First-principles data

Within DFT-PBEsol, GeTi3O8 (P312) (-3% uniaxial strain along [0001]) is found to have a lattice constant a of 5.860 Å, a length of lattice vector c of 18.48 Å, a ρ_calc of 2.080 g/cm^3, a mean nearest-neighbour (NN) spacing of 1.769 Å, a shortest bond length from Ge to its first coordination sphere of 1.731 Å and a distance from Ge to its farthest first-shell neighbor of 1.742 Å.
LiYSi (P-62m) (-1.2% equibiaxial strain in (0001)) was studied in PET-OMat-S (machine-learned potential), where its total energy per atom referenced to zero strain equals 1.763 meV atom⁻¹ and its mean in-plane normal stress in the tension-positive convention equals -1.209 GPa.
Al4IrPt3 (R3) (under uniaxial strain of +2% in the [0001] direction) was studied in DFT-PBE, where its density of electronic states g(E) within roughly 0.2 eV on either side of the Fermi level equals 0.474 states/eV per atom, its total energy per atom referenced to zero strain equals 3.269 meV atom⁻¹ and its uniaxial stress (tension positive) equals 3.516 GPa.
Within AM05, LiBe2BO3F2 (R32) (remark: doubtful) is found to have a harmonic average of the effective mass of holes over crystal directions of 2.236 m₀.